Computed values

the reaction Co(acac)2* → Co(CH3C(O)CHC(CH2)O)(acac)* + H* on Si-terminated CoSi2(111) precovered with 4.7 I per nm², 1.49 nm² cell, acac: acetylacetonate; harmonic transition-state theory on RPBE//rev-vdW-DF2 (remark: the layer rearranges into a higher form than its reference, and a lower one may exist; may be too fast, as any rise to the separated fragments isn't counted; the reactant is unbound in this method, so this means little); log10 of the rate constant of the forward reaction in s⁻¹ at 200 °C -13.5; log10 of the rate constant of the forward reaction in s⁻¹ at 300 °C -9.2; log10 of the rate constant of the forward reaction in s⁻¹ at 400 °C -6.2
dissociation of adsorbed CH3OH to adsorbed CH3 and OH on the Ir(111) surface with PF3 preadsorbed at a coverage of 2.9 nm⁻², lateral cell area: 1.03 nm²; harmonic transition-state theory on optB88-vdW//rev-vdW-DF2 (remark: the same calculation in rev-vdW-DF2 missed its lab check on clean surfaces' barriers); log10 of the rate constant of the forward reaction in s⁻¹ at 200 °C -6.4; log10 of the rate constant of the forward reaction in s⁻¹ at 300 °C -2.9; log10 of the rate constant of the forward reaction in s⁻¹ at 400 °C -0.5; log10 of the reverse reaction rate per site in s⁻¹ at unit coverages and 300 °C -4.0; decadic logarithm of the reactive sticking coefficient at 300 °C in the absence of blocking by the layer -12.7
reaction Mo(CH3C(CH2)(CH3)N)((CH3)3CN)(N(CH3)2)2* → Mo((CH3)3CN)(N(CH3)2)2* + CH3C(CH2)(CH3)N* on Mo/Si-terminated tetragonal MoSi2(110); harmonic transition-state theory on RPBE//rev-vdW-DF2 (remark: the barrier may be too low, as DFT didn't follow the whole path); log10 of the rate constant of the forward reaction in s⁻¹ at 200 °C 12.1; log10 of the rate constant of the forward reaction in s⁻¹ at 300 °C 12.4; log10 of the rate constant of the forward reaction in s⁻¹ at 400 °C 12.5; log10 of the reverse reaction rate per site in s⁻¹ at unit coverages and 300 °C -3.2
reaction Ti(CH3)2Cp2* → Ti(CH3)2(Cp)* + (Cp)* on Si/Ti-terminated C54-TiSi2(131) (axes a < b < c); harmonic transition-state theory on RPBE//rev-vdW-DF2 (remark: only an estimate, as no saddle converged); log10 of the rate constant of the forward reaction in s⁻¹ at 200 °C 3.2; log10 of the rate constant of the forward reaction in s⁻¹ at 300 °C 5.3; log10 of the rate constant of the forward reaction in s⁻¹ at 400 °C 6.8; log10 of the reverse reaction rate per site in s⁻¹ at unit coverages and 300 °C -7.5; log10 of the reactive sticking probability at 300 °C -9.1
reaction Zr(N(CH3)2)3(Cp)* → Zr(N(CH3)2)3* + (Cp)* on Al-terminated D023-ZrAl3(110); harmonic transition-state theory on rev-vdW-DF2 (remark: this method missed its lab check on barriers; only an estimate, as no saddle converged); log10 of the rate constant of the forward reaction in s⁻¹ at 200 °C 1.8; log10 of the rate constant of the forward reaction in s⁻¹ at 300 °C 4.0; log10 of the rate constant of the forward reaction in s⁻¹ at 400 °C 5.5; log10 of the reverse reaction rate per site in s⁻¹ at unit coverages and 300 °C -3.9; log10 of the reactive sticking probability at 300 °C -3.8
H loss from HCO* to give CO* and H* on the Si-terminated (210) facet of HfSi (axis convention b < c < a); harmonic transition-state theory on r²SCAN+rVV10//rev-vdW-DF2 (remark: the same calculation in rev-vdW-DF2 missed its lab check on barriers); log10 of the rate constant of the forward reaction in s⁻¹ at 200 °C 7.3; log10 of the rate constant of the forward reaction in s⁻¹ at 300 °C 8.4; log10 of the rate constant of the forward reaction in s⁻¹ at 400 °C 9.2; log10 of the reverse reaction rate per site in s⁻¹ at unit coverages and 300 °C 9.4
reaction AlH(N(CH3)3)* → AlH* + N(CH3)3* on Al/Cu-terminated η2-CuAl(001) (axes b < c < a); harmonic transition-state theory on optB88-vdW//rev-vdW-DF2 (remark: the same calculation in rev-vdW-DF2 missed its lab check on barriers); log10 of the rate constant of the forward reaction in s⁻¹ at 200 °C 6.6; log10 of the rate constant of the forward reaction in s⁻¹ at 300 °C 7.8; log10 of the rate constant of the forward reaction in s⁻¹ at 400 °C 8.6; log10 of the reverse reaction rate per site in s⁻¹ at unit coverages and 300 °C 6.4
splitting of CH3N(CH3)CH2CHNCH* into N(CH3)2* and CH2CHNCH* on the NiAl(100) surface with aluminum as the outermost layer; harmonic transition-state theory on optB88-vdW//rev-vdW-DF2 (remark: the same calculation in rev-vdW-DF2 missed its lab check on barriers); log10 of the rate constant of the forward reaction in s⁻¹ at 200 °C 6.8; log10 of the rate constant of the forward reaction in s⁻¹ at 300 °C 8.0; log10 of the rate constant of the forward reaction in s⁻¹ at 400 °C 8.9; log10 of the reverse reaction rate per site in s⁻¹ at unit coverages and 300 °C 0.8
the reaction RhO(CH2CHCH2)* → Rh(CH2CHCH2)* + O* on Rh(100); harmonic transition-state theory on optB88-vdW//rev-vdW-DF2 (remark: the same calculation in rev-vdW-DF2 missed its lab check on barriers); log10 of the rate constant of the forward reaction in s⁻¹ at 200 °C 11.3; log10 of the rate constant of the forward reaction in s⁻¹ at 300 °C 11.7; log10 of the rate constant of the forward reaction in s⁻¹ at 400 °C 12.0; log10 of the reverse reaction rate per site in s⁻¹ at unit coverages and 300 °C 10.0
reaction Al(CH3CH(CH2)CH3)2(dmap)* → Al(CH3CH(CH2)CH3)(dmap)* + CH3CH(CH2)CH3* on Al/Cu-terminated θ-CuAl2(101), dmap: 1-dimethylamino-2-propoxide; harmonic transition-state theory on RPBE//rev-vdW-DF2; log10 of the rate constant of the forward reaction in s⁻¹ at 200 °C 0.4; log10 of the rate constant of the forward reaction in s⁻¹ at 300 °C 2.5; log10 of the rate constant of the forward reaction in s⁻¹ at 400 °C 4.0; log10 of the reverse reaction rate per site in s⁻¹ at unit coverages and 300 °C -2.4; log10 of the reactive sticking probability at 300 °C -17.9
reaction Ru(C2H5)Cp(CO)2* + O* → Ru(C2H4)Cp(CO)2* + OH* on Ru(10-11); harmonic transition-state theory on rev-vdW-DF2 (remark: this method missed its lab check on barriers; the barrier may be far too high, as the path may not begin at the reactant's lowest pose; only an estimate, as no saddle converged; further bonds break past the saddle); log10 of the forward rate constant in site⁻¹ s⁻¹ at 200 °C and unit coverages 1.3; log10 of the forward rate constant in site⁻¹ s⁻¹ at 300 °C and unit coverages 3.3; log10 of the forward rate constant in site⁻¹ s⁻¹ at 400 °C and unit coverages 4.7
the reaction Hf(NH2)Cl* + H* → Hf(NH2)* + HCl* on Hf/N-terminated HfN(100); harmonic transition-state theory on RPBE//rev-vdW-DF2 (remark: the saddle is only one stage's, and another may be higher; freeing the products takes more than this barrier; DFT didn't follow the whole path; a reactant or product has no intact minimum); log10 of the forward rate constant in site⁻¹ s⁻¹ at 200 °C and unit coverages -23.9; log10 of the forward rate constant in site⁻¹ s⁻¹ at 300 °C and unit coverages -17.3; log10 of the forward rate constant in site⁻¹ s⁻¹ at 400 °C and unit coverages -12.6
reaction SiH3N(CH3)2* → N(CH3)2* + SiH3* on Si-terminated PtSi(011) (axes b < a < c) precovered with 3.8 CH2CHCH2 per nm², lateral cell area: 1.58 nm²; harmonic transition-state theory on optB88-vdW//rev-vdW-DF2 (remark: the same calculation in rev-vdW-DF2 missed its lab check on clean surfaces' barriers; may be too fast, as any rise to the separated fragments isn't counted); log10 of the rate constant of the forward reaction in s⁻¹ at 200 °C 6.1; log10 of the rate constant of the forward reaction in s⁻¹ at 300 °C 6.7; log10 of the rate constant of the forward reaction in s⁻¹ at 400 °C 7.2
Ni(tmeda)Cl2* + AlCl3* → Ni(tmeda)Cl* + AlCl4* on the Al-terminated Ni2Al3(10-11) surface, tmeda: tetramethylethylenediamine; harmonic transition-state theory on rev-vdW-DF2 (remark: this method missed its lab check on barriers; the path may rise further; a much lower path may exist; only an estimate, as no saddle converged); log10 of the forward rate constant in site⁻¹ s⁻¹ at 200 °C and unit coverages -4.8; log10 of the forward rate constant in site⁻¹ s⁻¹ at 300 °C and unit coverages -1.9; log10 of the forward rate constant in site⁻¹ s⁻¹ at 400 °C and unit coverages 0.1; log10 of the reverse reaction rate per site in s⁻¹ at unit coverages and 300 °C -0.5
reaction Ti(N(CH3)2)2Cl2* → Ti(N(CH3)2)2Cl* + Cl* on Al-terminated Al3Ti(110) precovered with 5.0 C2H5 per nm², lateral cell area: 1.4 nm²; harmonic transition-state theory on r²SCAN+rVV10//rev-vdW-DF2 (remark: the same calculation in rev-vdW-DF2 missed its lab check on clean surfaces' barriers; only an estimate, as no saddle converged; may be too fast, as any rise to the separated fragments isn't counted); log10 of the rate constant of the forward reaction in s⁻¹ at 200 °C 3.4; log10 of the rate constant of the forward reaction in s⁻¹ at 300 °C 4.7; log10 of the rate constant of the forward reaction in s⁻¹ at 400 °C 5.7; decadic logarithm of the reactive sticking coefficient at 300 °C in the absence of blocking by the layer -8.9
reaction Al(EtCp)(CH3)2* → Al(EtCp)(CH3)* + CH3* on Al/Ru-terminated RuAl(110); harmonic transition-state theory on RPBE//rev-vdW-DF2 (remark: an adsorbate's ring lies on the surface, and has nearly left its metal); log10 of the rate constant of the forward reaction in s⁻¹ at 200 °C 13.0; log10 of the rate constant of the forward reaction in s⁻¹ at 300 °C 13.1; log10 of the rate constant of the forward reaction in s⁻¹ at 400 °C 13.1; log10 of the reverse reaction rate per site in s⁻¹ at unit coverages and 300 °C 10.2